First-principles data

DFT (r2SCAN) predicts that $\mathrm{Va_{Ti}}^{×}$ (site 1 of 2) in Cr$_2$Ti$_2$NbN$_5$ (space group I4mm, No. 107) (50-atom cell, chemical potentials of the pure elements) (remark: not the ground state) has a ΔE$_f$ of 3.3 eV.
MACE-MPA-0 (machine-learned potential) predicts that a neutral O interstitial in BiSeO3Cl (space group P212121) (24-atom cell, from the pure elements) has a ΔE$_f$ of 0.4 eV.
DFT (LDA) gives $\mathrm{Va_{S}}^{×}$ (5-fold site) in K$_2$CaSn$_2$S$_4$ (space group C2/m, No. 12) (27-atom cell, chemical potentials of the pure elements) (remark: doubtful: it includes the strain energy of another functional's geometry) a ΔE$_f$ of 2.9 eV.
hybrid DFT (HSE06) gives $\mathrm{La_{Ca}}^{×}$ in CaLa$_2$Zn (space group P4mm, No. 99) (32-atom cell, chemical potentials of the pure elements) (remark: doubtful: it includes the strain energy of another functional's geometry) a ΔE$_f$ of -0.3 eV.
r²SCAN+rVV10 gives a neutral Sn vacancy (site 1 of 2) in Sn4PtSe10 (space group P-3m1) (45-atom cell, from the pure elements) (remark: doubtful: the cell's symmetry or starting geometry may have kept it from a lower structure) a ΔE$_f$ of 5.4 eV.
hybrid DFT (HSE06) predicts that $\mathrm{Va_{Ge}}^{×}$ (site 3 of 3) in La$_2$Rh$_3$ZnGe$_4$ (space group P$\bar{4}$m2, No. 115) (30-atom cell, chemical potentials of the pure elements) (remark: doubtful: it includes the strain energy of another functional's geometry) has a ΔE$_f$ of 1.9 eV.
DFT (r2SCAN) predicts that $\mathrm{N_{i}}^{×}$ in Ti$_2$In$_2$N (space group R$\bar{3}$m, No. 166) (35-atom cell, chemical potentials of the pure elements) has a ΔE$_f$ of 0.2 eV.
r²SCAN+rVV10+SOC predicts that $\mathrm{S_{i}}^{×}$ in La$_5$Pb$_3$S (space group P6$_3$/mcm, No. 193) (36-atom cell, chemical potentials of the pure elements) (remark: doubtful: it includes the strain energy of another functional's geometry) has a ΔE$_f$ of -2.4 eV.
WC predicts that $\mathrm{Co_{Cu}}^{×}$ (next to 5 Al, 2 Co and 4 Cu) in CoCu$_5$Al$_4$ (space group C2/m, No. 12) (30-atom cell, chemical potentials of the pure elements) (remark: doubtful: it includes the strain energy of another functional's geometry) has a ΔE$_f$ of -0.1 eV.
HSE06+D3(BJ) predicts that $\mathrm{Va_{Ga}}^{×}$ (site 1 of 8) in Ga$_8$Se$_3$S$_5$ (space group P1, No. 1) (32-atom cell, chemical potentials of the pure elements) (remark: doubtful: it includes the strain energy of another functional's geometry) has a ΔE$_f$ of 3.9 eV.
hybrid DFT (HSE06) predicts that $\mathrm{Hg_{i}}^{×}$ in Hg$_3$Zn$_5$S$_4$Te$_4$ (space group Pm, No. 6) (32-atom cell, chemical potentials of the pure elements) (remark: doubtful: it includes the strain energy of another functional's geometry) has a ΔE$_f$ of 2.5 eV.
r²SCAN+rVV10 predicts that $\mathrm{Mg_{i}}^{×}$ in Mg$_4$In$_4$Sn (space group I4/mmm, No. 139) (27-atom cell, chemical potentials of the pure elements) has a ΔE$_f$ of 2.1 eV.
MACE-MPA-0 (machine-learned potential) gives a neutral Os-on-Y antisite in YOs3B2 (space group P6/mmm) (36-atom cell, from the pure elements) a ΔE$_f$ of 3.4 eV.
DFT-PBEsol gives $\mathrm{Va_{W}}^{×}$ in HfWCr$_4$ (space group F$\bar{4}$3m, No. 216) (24-atom cell, chemical potentials of the pure elements) a ΔE$_f$ of 4.4 eV.
r²SCAN+rVV10 gives $\mathrm{Va_{Pt}}^{×}$ in RuPtNi$_2$Al$_4$ (space group P4mm, No. 99) (32-atom cell, chemical potentials of the pure elements) a ΔE$_f$ of 1.8 eV.
BLYP predicts that $\mathrm{Va_{C}}^{×}$ (next to 3 Hf and 3 Ti) in Hf$_2$WTiC$_4$ (space group R3m, No. 160) (32-atom cell, chemical potentials of the pure elements) (remark: doubtful: it includes the strain energy of another functional's geometry) has a ΔE$_f$ of 1.2 eV.
SevenNet-l3i5 (machine-learned potential) predicts that $\mathrm{Va_{Ge}}^{×}$ (site 9 of 11) in SnGe$_{11}$ (space group Pm, No. 6) (24-site supercell, μ_Sn at the Sn-rich limit) has a ΔE$_f$ of 1.2 eV.
hybrid DFT (HSE06) predicts that $\mathrm{Va_{Ag}}^{×}$ in ZrNi$_4$Ag (space group F$\bar{4}$3m, No. 216) (24-atom cell, chemical potentials of the pure elements) (remark: doubtful: it includes the strain energy of another functional's geometry) has a ΔE$_f$ of 1.8 eV.
DFT-PBEsol gives a neutral Nb vacancy (site 2 of 2) in TaNb4C5 (space group R-3m) (40-atom cell, from the pure elements) a ΔE$_f$ of 5.2 eV.
DFT (r2SCAN) gives $\mathrm{Mn_{Ta}}^{×}$ in Mg$_4$Ta$_3$MnN$_8$ (space group R$\bar{3}$m, No. 166) (32-atom cell, chemical potentials of the pure elements) a ΔE$_f$ of 1.8 eV.
hybrid DFT (HSE06) predicts that a neutral Zn vacancy in SrZn4Si3 (space group P4/mmm) (32-atom cell, from the pure elements) (remark: doubtful: it includes the strain energy of another functional's geometry) has a ΔE$_f$ of 0.8 eV.
DFT (LDA) gives $\mathrm{Mn_{Ta}}^{×}$ in TaVMn$_2$Ir$_2$Al$_2$ (space group P$\bar{4}$m2, No. 115) (32-atom cell, chemical potentials of the pure elements) (remark: doubtful: it includes the strain energy of another functional's geometry) a ΔE$_f$ of 1.7 eV.
SevenNet-l3i5+D3(BJ) (machine-learned potential) gives $\mathrm{Va_{F}}^{×}$ in BiSF (space group Pnma, No. 62) (24-atom cell, chemical potentials of the pure elements) a ΔE$_f$ of 3.8 eV.
DFT-PBEsol predicts that a neutral S vacancy (next to 4 Pb and 2 Sn) in Pb3CdSn2S6 (space group P-1) (36-atom cell, from the pure elements) has a ΔE$_f$ of 1.9 eV.